Simulation summary

Langmuir–Hinshelwood step Al(CH<sub>3</sub>)<sub>2</sub>* + MoO<sub>2</sub>Cl<sub>2</sub>* → Al(CH<sub>3</sub>)<sub>2</sub>Cl* + MoO<sub>2</sub>Cl* on Mo(111) / harmonic transition-state theory on optB88-vdW//rev-vdW-DF2 (remark: the same calculation in rev-vdW-DF2 missed its lab check on barriers; a lower minimum lies just before the saddle) / log10 k<sub>fwd</sub> (s⁻¹ per site, unit coverages) at 200 °C: 12.9 / log10 k<sub>fwd</sub> (s⁻¹ per site, unit coverages) at 300 °C: 12.8 / log10 k<sub>fwd</sub> (s⁻¹ per site, unit coverages) at 400 °C: 12.7
reaction Rh(Me-amd)* → Rh(CH3NC(CH3)NCH2)* + H* on Rh(111), Me-amd: N,N'-dimethylacetamidinate / harmonic transition-state theory on optB88-vdW//rev-vdW-DF2 (remark: the same calculation in rev-vdW-DF2 missed its lab check on barriers) / log10 k<sub>fwd</sub> (s⁻¹) at 200 °C: 6.7 / log10 k<sub>fwd</sub> (s⁻¹) at 300 °C: 7.7 / log10 k<sub>fwd</sub> (s⁻¹) at 400 °C: 8.4 / 300 °C reverse rate constant per site at unit coverages, log10(k/s⁻¹): 5.5
formation of Al(N(CH<sub>3</sub>)<sub>2</sub>)3F* and TaF<sub>4</sub>* from Al(N(CH<sub>3</sub>)<sub>2</sub>)3* and TaF<sub>5</sub>* on the Al termination of Al<sub>3</sub>Ta(110) / harmonic transition-state theory on RPBE//rev-vdW-DF2 (remark: the barrier may be too low, as DFT didn't follow the whole path) / log10 k<sub>fwd</sub> (s⁻¹ per site, unit coverages) at 200 °C: 5.3 / log10 k<sub>fwd</sub> (s⁻¹ per site, unit coverages) at 300 °C: 6.7 / log10 k<sub>fwd</sub> (s⁻¹ per site, unit coverages) at 400 °C: 7.7 / 300 °C reverse rate constant per site at unit coverages, log10(k/s⁻¹): 7.3
the reaction CH3CH* → CH2CH* + H* on Ru(0001) / harmonic transition-state theory on RPBE//rev-vdW-DF2 / log10 k<sub>fwd</sub> (s⁻¹) at 200 °C: 8.4 / log10 k<sub>fwd</sub> (s⁻¹) at 300 °C: 9.1 / log10 k<sub>fwd</sub> (s⁻¹) at 400 °C: 9.7 / 300 °C reverse rate constant per site at unit coverages, log10(k/s⁻¹): 7.8
the reaction I2* → 2 I* on Al-terminated γ-TiAl(110) / harmonic transition-state theory on optB88-vdW//rev-vdW-DF2 (remark: the same calculation in rev-vdW-DF2 missed its lab check on barriers; the saddle is mainly another motion than the bond's breaking) / log10 k<sub>fwd</sub> (s⁻¹) at 200 °C: 10.8 / log10 k<sub>fwd</sub> (s⁻¹) at 300 °C: 11.0 / log10 k<sub>fwd</sub> (s⁻¹) at 400 °C: 11.2 / 300 °C reverse rate constant per site at unit coverages, log10(k/s⁻¹): -3.6 / log10 of the reaction probability per gas-surface collision at 300 °C: 0.0
SiFI* → SiI* + F* step on the Si-terminated RhSi(011) slab (MnP prototype, axes b < a < c) / harmonic transition-state theory on RPBE//rev-vdW-DF2 / log10 k<sub>fwd</sub> (s⁻¹) at 200 °C: 7.2 / log10 k<sub>fwd</sub> (s⁻¹) at 300 °C: 8.1 / log10 k<sub>fwd</sub> (s⁻¹) at 400 °C: 8.8 / 300 °C reverse rate constant per site at unit coverages, log10(k/s⁻¹): 6.3
surface reaction SiCl<sub>2</sub>CH<sub>3</sub>(a) → CH<sub>3</sub>(a) + SiCl<sub>2</sub>(a) on ZrSi<sub>2</sub>(021) terminated by Si (cell with c < a < b) / harmonic transition-state theory on optB88-vdW//rev-vdW-DF2 (remark: the same calculation in rev-vdW-DF2 missed its lab check on barriers) / log10 k<sub>fwd</sub> (s⁻¹) at 200 °C: -5.1 / log10 k<sub>fwd</sub> (s⁻¹) at 300 °C: -2.1 / log10 k<sub>fwd</sub> (s⁻¹) at 400 °C: 0.1 / 300 °C reverse rate constant per site at unit coverages, log10(k/s⁻¹): -3.5
surface reaction HCHO* → HCO* + H* on the (111) face of iridium at an initial methylcyclopentadienyl (MeCp) coverage of 1.9 nm⁻², slab cell with a surface area of 1.61 nm² / harmonic transition-state theory on rev-vdW-DF2 (remark: this method missed its lab check on clean surfaces' barriers; the saddle is mainly another motion than the bond's breaking) / log10 k<sub>fwd</sub> (s⁻¹) at 200 °C: 11.7 / log10 k<sub>fwd</sub> (s⁻¹) at 300 °C: 11.9 / log10 k<sub>fwd</sub> (s⁻¹) at 400 °C: 12.0 / 300 °C reverse rate constant per site at unit coverages, log10(k/s⁻¹): 5.9